First-principles data

HSE gives substrate-free 1L 2H-WS2 with one I adatom (remark: such sites, shapes and spins missed their lab check) a height of the I atom above the outermost atomic plane (q = 0) of 2.94 Å, a net atomic charge of I from Bader analysis, charge state 0 of -0.13 e, an overall spin moment when the charge is -1 of 0.0 μ_B, a distance from I to the nearest S atom, charge state q = -1 of 3.49 Å, a height of the I atom above the outermost atomic plane (q = -1) of 2.98 Å and a net atomic charge of I from Bader analysis, charge state -1 of -0.68 e.